| formula | case | theory | remark | Si 2p3/2 XPS binding energy referred to the vacuum level of the surface before adsorption and calibrated to a single measured peak [eV] | Si 2p3/2 CLS relative to the substrate component [eV] | Si 2p3/2 core-level shift excluding final-state screening, relative to the same line of the substrate [eV] | Si 2p3/2 final-state shift vs. the substrate line [eV] |
|---|---|---|---|---|---|---|---|
| H-terminated Si(100)-(2×1) (one H per dimer atom) | surface Si atom (bonded to 2 Si, and to 2 F of the adsorbate; 1.1 Å above the adsorbate-free surface's top heavy atom) beside reacted SF4 (split into F2S (on Si) and 2 × F (on Si)), surface coverage 0.85 nm⁻² | r²SCAN ΔSCF on r²SCAN+rVV10 geometries | its lab check passed, but had no case like this; other products may be lower | 106.14 | 2.29 | 1.34 | 0.95 |